Calculated properties

## cyclo-C(CH₂CH₃)CH₂CH₂CH₂CH adsorption structure on Ru(10-15)
optB88-vdW//rev-vdW-DF2 results
remark: the same calculation in rev-vdW-DF2 missed its lab check on binding energies
Gibbs free energy change on adsorption (harmonic) at 200 °C and 10 Pa: -0.76 eV
Gibbs free energy change on adsorption (harmonic) at 300 °C and 10 Pa: -0.47 eV
Gibbs free energy change on adsorption (harmonic) at 400 °C and 10 Pa: -0.19 eV

## heavily lutetium-doped ZnO (P63mc, 6.25% of the zinc replaced, 2.6×10²¹ dopant atoms/cm³), neutral dopants arranged periodically, fixed undoped r2SCAN cell, without spin-orbit interaction
HSE06 on r2SCAN geometries results
remark: not checked against measurements
E_F − E_CBM: 1.815 eV

## gas-phase reaction CuCl(NH3) → CuCl + NH3
a collision-limit estimate on PBE0-D3(BJ) results
remark: not checked against measurements
upper limit of log10 k∞ (k∞ in s⁻¹) at 200 °C: -1.9
upper limit of log10 k∞ (k∞ in s⁻¹) at 300 °C: 1.4
upper limit of log10 k∞ (k∞ in s⁻¹) at 400 °C: 3.7

## 2×1-reconstructed silicon (001) surface passivated with hydrogen, reaction Si2Cl6(g) + H* → SiCl3* + SiHCl3(g) (exchange with a surface group; the two bonds swap partners) at a surface Ge atom next to Si, 2.36 nm² surface cell
r2SCAN+rVV10 results
remark: its k-points omit Γ, so the gap may be too wide
energy of the slab's highest occupied state with respect to vacuum prior to reaction: -5.38 eV
position of the initial slab's lowest empty electronic state relative to E_vac: -3.39 eV
highest occupied orbital energy E_HOMO of the reacted slab (vacuum level at zero, any gaseous product desorbed): -5.53 eV